defect chalcopyrite ZnGa2Se4 (I-4)
functional: HSE06
calculated minimum direct band gap: 2.39 eV
experimental value: band gap = 2.2 eV (defect chalcopyrite, 298 K, approximate)

LuCuTe2 (R3m)
functional: HSE06
calculated minimum direct band gap: 2.00 eV

LiAgF4 (P2_1/c)
functional: r2SCAN
calculated minimum direct band gap: 1.84 eV

BaCd(CO3)2 (R-3)
functional: HSE06
calculated minimum direct band gap: 5.70 eV

RbLi2InBr4 (Amm2)
functional: HSE06
calculated minimum direct band gap: 4.29 eV

LiCu3HfSe4 (P-43m)
functional: HSE06
calculated minimum direct band gap: 2.89 eV

ordered Ga0.5Al0.5Te (I4/mcm)
functional: r2SCAN
calculated minimum direct band gap: 0.58 eV

CsCrCl3 (C2221)
functional: r2SCAN+rVV10
calculated minimum direct band gap: 0.32 eV